| Crystal | System | Functional | Remark | Potential step at an applied field of -2 V/nm [mV] | Potential step at an applied field of 0 V/nm [mV] | Potential step at an applied field of 2 V/nm [mV] |
|---|---|---|---|---|---|---|
| 4L-WS2 with an AbA–BcB–CaC–AbA stacking sequence | stacking read from the bottom up, capitals denote anions, perpendicular displacement field D/ε0, positive from bottom to top, ions clamped, steps taken as upper minus lower vacuum with the bare field's potential drop subtracted | HSE06 on r2SCAN+rVV10 geometries | not checked against measurements | -4181.2 | -145.4 | 3889.8 |